DFT results

Task: estimate the r²SCAN+rVV10 result for Cd on Ga's site in zinc-blende GaSb (F-43m).
Answer: nearest-neighbor Cd-Sb distance (charge state -1) 2.72 Å and Cd off-site displacement, q = -1 0.01 Å